DFT results

compound & symmetry & functional & remark & total magnetic moment per atom [Bohr magnetons per atom] \\
\hline
BaHfTi5O3N5 & I4/mmm, No. 139 & r2SCAN & - & 0.00 \\
Bi14Mo5O36 & C2 & HSE06 & - & 0.00 \\
BaCa(O2)2 & P-1 & PBE0 & - & 0.00 \\
MnP2O7 & P21, No. 4 & r²SCAN+U & - & 0.00 \\
NaMgHf2B6 & P-3m1, No. 164 & r2SCAN & - & 0.00 \\
ScInI6 & P-31m, No. 162 & r2SCAN & - & 0.00 \\
Co8(IO3)(SO4)7F & Pm & r²SCAN+U & - & 0.00 \\
NaCu3Hf2O6 & C2/m, No. 12 & r2SCAN & - & 0.00 \\
TlCoRhO4 & Pnma, No. 62 & r2SCAN & - & 0.00 \\
AuGaO2 & R-3m & HSE06+D3 & - & 0.00 \\
KErTe2 & R-3m, No. 166 & r²SCAN+rVV10 & 4f moments left out & 0.00 \\
Hf3Ru4Bi & Im-3m, No. 229 & r²SCAN+rVV10 & the magnetic order is undecided & 0.08 \\
Cd2TeO5 & Cmcm, No. 63 & HSE06 & - & 0.00 \\
NiZrTe2 & P3m1, No. 156 & r2SCAN & - & 0.00 \\
Be3WN4 & Pmn21, No. 31 & r2SCAN & - & 0.00 \\
Er2RhSi2B & Fddd, No. 70 & r²SCAN+rVV10 & 4f moments left out & 0.00 \\
Gd2NH & R-3m, No. 166 & r2SCAN & - & 0.08 \\
Ti7Ni3Pt6N3 & Pm-3m & PBEsol & - & 0.00 \\
GeTe & P42/ncm, No. 138 & r2SCAN & - & 0.00 \\
CaFe2Ni3 & P6/mmm, No. 191 & r2SCAN & - & 1.25 \\
Hf2Ta4Os2Rh5Sb5Te2 & C2, No. 5 & r2SCAN & - & 0.00 \\
Be11PdSe12 & P321, No. 150 & r2SCAN & - & 0.00 \\
SrO2 & P2/c, No. 13 & r²SCAN+U+rVV10 & - & 0.00 \\
Cu5Si2S7 & Cc, No. 9 & r2SCAN & - & 0.00 \\